Calculated properties

Within PET-OMAD-S (machine-learned potential), 2H-TaLiS₂ is found to have a mean atomic volume of 15 Å3/atom.
SrBa₂O₃ in C2/m (chemically ordered, C2) was studied in r²SCAN (remark: doubtful), where its me* equals 0.51 m₀.
Within HSE, KHBr2 in I4/mcm (+1.5% shear strain between [001] and [100]) is found to have a mean distance to the closest neighbouring atom of 2.139 Å, a shortest bond length from K to its first coordination sphere of 3.464 Å and a maximum distance from K to its first-shell neighbors of 3.505 Å.
Sn₄SiS₄Se₆ in P3m1 was studied in LDA (remark: doubtful: it includes the strain energy of another functional's geometry), where its E_form equals -0.4 eV per atom.